{"formula": "electron-induced dipolar dissociation of gaseous BF2Cl into F⁻ and BFCl⁺", "xc": "PBE0-D3(BJ)//ωB97X-D3(BJ)", "remark": "not checked against measurements", "0 K thermochemical limit for the reaction [eV]": 11.79}
{"formula": "gas-phase ion-pair formation e⁻ + BEtCl2 → BEtCl⁺ + Cl⁻ + e⁻", "xc": "CCSD(T)//ωB97X-D3(BJ)", "remark": "not checked against measurements", "0 K thermochemical limit for the reaction [eV]": 8.27}